Simulation summary

1. V3S2, titanium on the vanadium site (Ti_V) (13-fold site) in a sheet, Ti doping level: 16.7%: LDA electronic density of states near the Fermi level (within about 0.4 eV) 0.720 states/eV per atom
2. Sc2C (P-3m1, #164), rhenium on the scandium site (Re_Sc), site fraction 1/18: PET-OMat-S (machine-learned potential) substitution energy 0.85 eV
3. CaAu2Si2, (100) slab, roughly 11 angstroms thick: HSE06 electronic density of states near the Fermi level (within about 0.2 eV) 0.322 states/eV per atom
4. InGa2Al2P5 (Cm, #8), (010)-oriented surface, 7.8 Å thick layer: MS0 (remark: doubtful: it includes the strain energy of another functional's geometry) surface energy σ 0.89 J m⁻²
5. Al8PAs5Sb2 (Cm, #8), neutral aluminum vacancy (V_Al) (site 4 of 8), 32-atom supercell, elemental reference states: BEEF-vdW (remark: doubtful: it includes the strain energy of another functional's geometry) formation energy E_f 2.64 eV
6. Y3Sb (P1, #1), neutral yttrium interstitial (Y_i), supercell of 32 atoms, under yttrium-rich conditions: MACE-MPA-0 (machine-learned potential) formation energy E_f 2.25 eV
7. Ba2SnTe3 (C2/c), (001) surface, 4.5 Å film: HSE06 average nearest-neighbor distance 3.082 angstrom, vertical distance between the film's topmost and bottommost nuclei 2.902 angstrom, shortest nearest-neighbor distance 2.774 angstrom
8. Nb3VSe8 (Imm2): HSE12s net magnetization 0.33 μB per atom